Crystal, System, Method, Remark, Result
"SiO2(101) (α-cristobalite, single SiOH: 4.9 nm⁻²)", "N atom (in C6H18MoN3; bonded to 2 C and Mo; accepting an H bond from O; one of 3 alike) of the adsorbed product of the step O-H* + Mo(NMe2)4 → O-Mo(NMe2)3* + HNMe2, θ = 0.61 nm⁻²", HSE06 ΔSCF on r²SCAN+rVV10 geometries, "its lab check passed, but had no case like this; the product may have lower forms", "EB(N 1s) (adsorbate-free surface E_vac = 0, calibrated to one experimental line) 403.87 eV"
bare zinc-blende ZnS(110), "N atom (bonded to 2 C and Si, and to Zn of the surface) of intact adsorbed SiMe3(NMe2), coverage 0.82 per nm²", HSE06 ΔSCF on r²SCAN+rVV10 geometries, "its lab check passed, but had no case like this", "EB(N 1s) (adsorbate-free surface E_vac = 0, calibrated to one experimental line) 404.61 eV"
bare β-Si3N4(10-10), "N atom (in C6H17HfN3; bonded to 2 C and Hf; one of 2 alike) of reacted Hf(NMe2)4 (split into C6H17HfN3 (on N and Si), H (on N) and C2H6N (on Si)), coverage 0.76 per nm²", HSE06 ΔSCF on r²SCAN+rVV10 geometries, "its lab check passed, but had no case like this; other products may be lower", "EB(N 1s) (adsorbate-free surface E_vac = 0, calibrated to one experimental line) 404.01 eV; N 1s BE shift from the substrate signal 0.42 eV"
non-crystalline InGaZnO4 carrying 6.9 OH per nm² of surface, "N atom (in C2H7GaNO; bonded to 2 C and Ga, and to Ga of the surface) of the adsorbed product of the step O-Ga(NMe2)2* + H2O → O-Ga(NMe2)(OH)* + HNMe2 (earlier: Ga(NMe2)3 monomer binds at O-H and loses NMe2 as HNMe2), θ = 0.86 nm⁻²", PBEsol ΔSCF on r²SCAN+rVV10 geometries, "its lab check passed, but had no case like this; one small patch, and a learned potential made the glass; the surface is metastable, as it has a lower form; the product may have lower forms", "EB(N 1s) (adsorbate-free surface E_vac = 0, calibrated to one experimental line) 404.14 eV"